Calculated properties

Calculations on NbSBr2 (C2) with HSE06+D3 yield a calculated E<sub>g</sub>^dir of 1.791 eV.
With rev-vdW-DF2, we obtain for CuInBr<sub>4</sub> (C2/m, No. 12) a calculated E<sub>g</sub>^dir of 0.365 eV.
Calculations on LaAuZnSb<sub>2</sub> (P3m1, No. 156) with HSEsol yield a calculated E<sub>g</sub>^dir of 0.151 eV.
With GGA-PBEsol, we obtain for YSeO<sub>3</sub>F (P-1, No. 2) a calculated E<sub>g</sub>^dir of 4.136 eV.